Calculated properties

- Al₅PAsSb₃ (R3m, #160): GGA-PBEsol effective mass of electrons 0.13 mₑ
- MnCu₄Si₂S₇ (P1, #1), neutral V(S) (site 2 of 4), 28-atom host supercell: HLE17 net spin magnetization integrated over the cell 9.998 μ_B, highest spin magnetic moment among all atomic sites 4.495 μ_B
- Sc-Co-Zn compound ScCoZn (P31m, #157): r2SCAN meta-GGA a-axis length 6.611 Å, c lattice constant 3.582 Å
- NpOI (P4/nmm), sheet, 2 layers: LDA+U net magnetic moment μ 1.33 μ_B/atom
- Mn-Ga compound MnGa (R3̄m, #166), Cr(Mn) (site 1 of 3), site fraction 1/13: r2SCAN meta-GGA (remark: doubtful) energy of substitution -0.45 eV
- Zr-Ti-Ga compound Zr₂TiGa₂ (C2/m, #12), Sc(Ti), site fraction 1/7: HSE06 hybrid DFT DOS near E_F (about ±0.4 eV) 0.598 states/eV per atom
- Yb-Au-Pb compound Yb₂Au₂Pb (P4/mbm, #127), As(Pb), site fraction 1/6: MACE-MPA-0 (machine-learned potential) energy of substitution 0.02 eV
- Ti₆Ga₂N (titanium gallium nitride) (P4/mmm, #123), neutral V(N), 36-atom host supercell: r2SCAN-L DOS near E_F (about ±0.4 eV) 1.093 states/eV per atom
- SrTe₂ (strontium telluride) (I4/mcm, #140), (100) face, 13.8 Å slab: N12-SX calculated minimum direct energy gap 1.836 eV
- La₂Ni₃MnGe₄ (lanthanum nickel manganese germanide) (P4̄m2, #115), Al(Ge) (site 1 of 3), site fraction 1/16: r2SCAN meta-GGA a-axis length 4.184 Å, c lattice constant 10.11 Å, mean distance between the dopant and its 4 nearest neighbours 2.442 Å, volumetric strain based on volume per atom 0.045 %
- Hf5Si4 (P-31m): GGA-PBEsol DOS near E_F (about ±0.4 eV) 0.447 states/eV per atom
- Co-Pd compound Co₃Pd₅ (P4/mmm, #123), Ir(Co) (site 2 of 2), x_Ir = 16.7%: HLE17 DOS near E_F (about ±0.4 eV) 0.753 states/eV per atom, spin polarization around the Fermi energy -58.83 %, net spin magnetization integrated over the cell 14.09 μ_B, highest spin magnetic moment among all atomic sites 2.111 μ_B
- Hf-Fe-Pd compound HfFePd₆ (P6₃/mmc, #194), Pt(Pd) (site 2 of 2), site fraction 1/24: r2SCAN meta-GGA DOS near E_F (about ±0.4 eV) 0.453 states/eV per atom, spin polarization around the Fermi energy -22.20 %, net spin magnetization integrated over the cell 17.05 μ_B, highest spin magnetic moment among all atomic sites 3.663 μ_B
- Sr-Ag compound Sr₂Ag (Pnma, #62), (100) face, 8.8 Å slab: DFT-LDA DOS near E_F (about ±0.2 eV) 0.783 states/eV per atom
- chromium disulfide (R3m, #160), sheet, layer count 2: DFT-LDA harmonic mean of the directional hole effective masses 2.973 mₑ
- elemental tin, (110) film, thickness ~8 Å, Bi replacing the outermost Sn atoms: rMS-RPBEl electron work function 3.86 eV